According to r2SCAN+rVV10, Li3AgAt4 in I-42m has a mean Bader basin volume (Li) of 4.3 Å³, a mean Bader basin volume (Ag) of 27.0 Å³ and a mean Bader basin volume (At) of 61.2 Å³.
At the r2SCAN+U level, CrGeIrO6 in P42nm shows a mean Bader basin volume (Cr) of 7.3 Å³, a mean Bader basin volume (Ge) of 6.2 Å³, a mean Bader basin volume (Ir) of 11.3 Å³ and a mean Bader basin volume (O) of 10.8 Å³.